| compound | symmetry | case | theory | result |
|---|---|---|---|---|
| monoclinic Br₈CdFe₂K | #12 | - | r²SCAN+U+rVV10 | μ_0M 0.27 T; spin polarization at the Fermi level -100 % |
| Sc6NbTe2 | P-62m | - | DFT-r2SCAN | average volume of scandium atoms by Bader partitioning 14.6 Å^3; average volume of niobium atoms by Bader partitioning 45.2 Å^3; average volume of tellurium atoms by Bader partitioning 38.8 Å^3 |
| hexagonal AlAuTi | #194 | - | DFT-r2SCAN | EFG V_zz (Ti) -5.52 ×10²¹ V/m²; electric field gradient asymmetry η at the titanium nucleus 0.13; Ti NQCC (absolute value) 33.0 MHz; maximum titanium nuclear quadrupole resonance (NQR) frequency 7.06 MHz; EFG V_zz (Al) 3.38 ×10²¹ V/m²; electric field gradient asymmetry η at the aluminum nucleus 0.02 |
| orthorhombic BaHgK₂Sb₂ | #26 | - | r²SCAN+rVV10 | E_hull 0.0 meV per atom; cohesive energy (E_coh) 2.49 eV atom⁻¹; crystal density 5.20 g cm⁻³; ΔH_f (incl. SOC) -0.762 eV atom⁻¹ |
| ZnIn2O4 | Pnma | - | DFT-r2SCAN | ΔH_f -1.72 eV atom⁻¹ |
| rhombohedral C₂NaO₆Rb₂ | #166 | - | DFT-r2SCAN | unscreened free-carrier plasma energy ħω_p 0.77 eV; lowest unscreened intraband plasma energy over electric-field directions 0.41 eV; energy of the lowest plasmon mode 0.48 eV; onset of interband transitions 1.32 eV; photon-energy span of the clear window above the plasmon 0.84 eV; solar absorptance of an opaque sample 92 % |
| FeOTe | Cmmm | - | DFT-r2SCAN | average volume of iron atoms by Bader partitioning 10.2 Å^3; average volume of oxygen atoms by Bader partitioning 13.0 Å^3; average volume of tellurium atoms by Bader partitioning 27.8 Å^3 |
| Mo2MnSnN | P4/mmm | - | DFT-r2SCAN | reflectance at 450 nm 51 %; reflectance at 550 nm 58 %; reflectance at 633 nm 58 %; reflectance at 650 nm 59 % |
| tetragonal PuSbTe | #129 | - | r²SCAN+rVV10 | resistivity–mean free path product along the worst axis 693 ×10⁻¹⁶ Ω m² |
| orthorhombic CrFeHf | #74 | - | DFT-r2SCAN | partial DOS of Hf 5d states at E_F per eV and Hf atom 0.53; partial DOS of Cr 3d states at E_F per eV and Cr atom 0.69; partial DOS of Fe 3d states at E_F per eV and Fe atom 0.48 |
| monoclinic Lu₄N₂S₃ | #12 | - | DFT-r2SCAN | computed minimum direct band gap 1.77 eV |
| Sc3Ta2WC6 | C2/m | - | DFT-r2SCAN | computed energy gap including spin-orbit interaction 0.00 eV |
| orthorhombic GaH₄Li | #63 | - | r²SCAN shifted to the HSE06 gap | direct absorption onset at α = 1 μm⁻¹ 6.30 eV; computed onset–gap separation (E_onset − E_gap) 0.62 eV; direct absorption onset at α = 10 μm⁻¹ 6.46 eV; direct absorption coefficient at 589 nm 0.00 per μm; ideal solar cell efficiency η (thickness L = 0.5 μm, direct absorption) 0.0 % |
| orthorhombic Co₃Hf₂Si₅ | #36 | - | DFT-r2SCAN | mean atomic volume 13.3 A^3/atom |
| tetragonal Bi₂BrEuO₄ | #123 | 151Eu Mössbauer spectrum | DFT-r2SCAN | isomer shift at Eu nuclei (EuF₃ standard) 1.4 mm/s |
| BiSnSe3 | P21/m | - | r²SCAN+rVV10 | computed band gap E_g 0.00 eV |